Calculated properties

compound & symmetry & system & theory & remark & result \\
\hline
zinc-blende GaP & F-43m & interstitial H, charge -1 & HSE06 (partly with r2SCAN force constants) + T-matrix & not checked against measurements; the defect's scattering is probably a little low; a charged defect's resonance can depend on the cell's size & lowest resonance frequency in phonon scattering from the phase shifts, including broad resonances 2.0 THz \\
pristine Al(111) & - & C atom (in C5H5; bonded to H and 2 C; one of 4 alike) of the adsorbed product of the step RuCp2 → Ru(C5H5)* + C5H5*, coverage = 0.91/nm2 & r2SCAN ΔSCF on r2SCAN+rVV10 geometries & not checked against measurements; the product may have lower forms & vacuum-referenced C 1s binding-energy shift (work function of the adsorbate-free surface added) vs. C bonded to H, 2 C and Ru in gas-phase bis(cyclopentadienyl)ruthenium -1.83 eV; initial-state part of the C 1s shift (relative to C bonded to H, 2 C and Ru in gaseous RuCp2, after adding the adsorbate-free surface's work function) 0.35 eV; final-state (screening) part of the C 1s shift (relative to C bonded to H, 2 C and Ru in gaseous RuCp2, after adding the adsorbate-free surface's work function) -2.18 eV \\
gaseous B(vinyl)Cl2 & - & name: dichloro(vinyl)borane & binary-encounter-Bethe (BEB) theory on G0W0 levels//ωB97X-D3(BJ) & not checked against measurements & Maxwellian electron-impact ionization rate coefficient at T$_e$ = 2 eV 2.3e-16 m³/s; Maxwellian electron-impact ionization rate coefficient at T$_e$ = 3 eV 2.2e-15 m³/s; Maxwellian electron-impact ionization rate coefficient at T$_e$ = 5 eV 1.7e-14 m³/s; Maxwellian electron-impact ionization rate coefficient at T$_e$ = 10 eV 9.2e-14 m³/s \\
the reaction SiH4* → SiH3* + H* on Si-terminated TaSi2(10-12) precovered with 9.2 Cl per nm² & - & 1.53 nm² cell & rev-vdW-DF2 & the layer has a lower arrangement that the search missed; the surface itself rearranges; the layer rearranges into a higher form than its reference, and a lower one may exist; may include a further rebuilding of the surface; the layer is metastable & r(Si···H) of the scissile bond in the transition structure 2.03 Å; abs(ν$_{imag}$) at the TS, rigid slab 173 1/cm; net Bader charge of the adsorbate at the transition state -0.73 e; zero-point energy correction to the forward activation energy -0.04 eV \\